Formula; Symmetry; Method; Result; measured
tulameenite (CuFePt2); -; r2SCAN; "theoretical density 15.46 g/cm³; energy above the lowest-energy combination of other phases 21 meV atom⁻¹; cohesive energy per atom 5.29 eV atom⁻¹; DOS at the Fermi level 0.29 per eV per atom"; density = 14.9 g/cm³ (tulameenite)
LaNiSb; F-43m; the relaxation of a second structure type (r²SCAN); "ΔE_g (DFT, original → ZrBeSi-type structure) -0.57 eV; relative volume change on going to the ZrBeSi-type phase -0.7 %"; -